Calculated properties

PBEsol+SOC gives Hf_Ta in GdTaO4 in P2/c, #13 (25% Hf) (remark: doubtful) a net spin moment of the cell of 26.82 μB, a largest spin moment on one atom of 6.729 μB and a largest orbital moment on one atom, in size of 0.013 μB. vdW-DF-cx predicts that Ta_W (site 1 of 2) in Ca3WO6 in R-3, #148 (1 in 4) has a net spin moment of the cell of 0.941 μB and a largest spin moment on one atom of 0.077 μB.